radium chromium sulfide RaCrS2 (P4/nmm), spins alternating (110) planes by SCAN (remark: doubtful: it includes the strain energy of another functional's geometry) → energy difference ΔE relative to the ferromagnetically initialised solution 70.69 meV per Cr atom
Cr2Ga2SeS5 (Cm), no spin by r²SCAN (remark: doubtful: it includes the strain energy of another functional's geometry) → energy difference ΔE relative to the ferromagnetically initialised solution 2070 meV per Cr atom
Zr2Cr2CN3 (Imm2), spins alternating (001) planes by vdW-DF-C09 (remark: doubtful: it includes the strain energy of another functional's geometry) → energy difference ΔE relative to the ferromagnetically initialised solution 2.49 meV per Cr atom
Sr2Cr3As2O2 (I4/mmm), spins alternating (100) planes by r²SCAN (remark: doubtful: it includes the strain energy of another functional's geometry) → energy difference ΔE relative to the ferromagnetically initialised solution -221.0 meV per Cr atom
Hf-Cr-In compound Hf3Cr2In3 (Immm), no spin by optB88-vdW (remark: doubtful: it includes the strain energy of another functional's geometry) → energy difference ΔE relative to the ferromagnetically initialised solution 100.8 meV per Cr atom
LaCrCl2F4 (I4/mmm), spins alternating (110) planes by HSE (remark: doubtful: it includes the strain energy of another functional's geometry) → energy difference ΔE relative to the ferromagnetically initialised solution -1.84 meV per Cr atom
W2CrTe4Se2 (P3m1), no spin by BEEF-vdW (remark: doubtful: it includes the strain energy of another functional's geometry) → energy difference ΔE relative to the ferromagnetically initialised solution 199.1 meV per Cr atom
rubidium silver chromium iodide Rb2AgCrI6 (P-3m1), no spin by GGA-PBEsol → energy difference ΔE relative to the ferromagnetically initialised solution 1757 meV per Cr atom
ordered CrAl0.5In0.5Se3 (Cm), no spin by DFT-LDA (remark: doubtful: it includes the strain energy of another functional's geometry) → energy difference ΔE relative to the ferromagnetically initialised solution 554.8 meV per Cr atom
CrIBr2 (C2), no spin by HSE (remark: doubtful: it includes the strain energy of another functional's geometry) → energy difference ΔE relative to the ferromagnetically initialised solution 3331 meV per Cr atom
CrPd2O6 (C2/m), no spin by rev-vdW-DF2 → energy difference ΔE relative to the ferromagnetically initialised solution 507.4 meV per Cr atom
CrHfF6 (I4/mmm), spins alternating (110) planes by PBEsol+U (remark: doubtful: it includes the strain energy of another functional's geometry) → energy difference ΔE relative to the ferromagnetically initialised solution 0.76 meV per Cr atom
CrPtF6 (P-1), spins alternating (001) planes by HSE (remark: doubtful: it includes the strain energy of another functional's geometry) → energy difference ΔE relative to the ferromagnetically initialised solution -15.03 meV per Cr atom
CsRbMgCrH6 (P3m1), spins alternating (0001) planes by HSE (remark: doubtful: it includes the strain energy of another functional's geometry) → energy difference ΔE relative to the ferromagnetically initialised solution -1.36 meV per Cr atom
Nb3CrC2N2 (P3m1), spins alternating (10-10) planes by r²SCAN (remark: doubtful: it includes the strain energy of another functional's geometry) → energy difference ΔE relative to the ferromagnetically initialised solution 68.76 meV per Cr atom
sodium chromium hafnium telluride NaCrHfTe4 (Cm), spins alternating (010) planes by HISS (remark: doubtful: it includes the strain energy of another functional's geometry) → energy difference ΔE relative to the ferromagnetically initialised solution -0.78 meV per Cr atom
O3-lithium chromium oxide, spins alternating (11-20) planes by r²SCAN (remark: doubtful: it includes the strain energy of another functional's geometry) → energy difference ΔE relative to the ferromagnetically initialised solution -43.63 meV per Cr atom